RbFeO6I in No. 149, (11-20)-oriented surface, slab thickness = 10.1 Å; HSE06; largest spin moment on one atom: 3.394 μB